ilmenite cadmium metastannate(0001) surface (R-3, rhombohedral), t_film = 10.0 Å; vdW-DF2; E_vac − E_VBM: 6.64 eV
NiAg3 (Pm-3m), (111) surface, 6.9 Å film; PBE; specific surface energy: 0.88 J m-2
AlRhCo2(110) surface (Pmmm, orthorhombic), t_film = 8.4 Å; PBEsol; specific surface energy: 1.87 J m-2
nickel thiophosphate (C2/m, monoclinic), sheet, thickness 1 layer; LDA (remark: not the ground state; doubtful: it includes the strain energy of another functional's geometry); formation enthalpy: -0.30 eV atom⁻¹